formula & space group & case & method & remark & highest optical phonon frequency at Γ [cm⁻¹] \\
\hline
ordered In₀.₂Al₀.₈P & Imm2 & - & GGA-PBEsol & without LO-TO splitting & 446 \\
CuAsS & P-3m1 & on the lattice of CuAsSe & PET-OMat-S (machine-learned potential) & without LO-TO splitting & 322 \\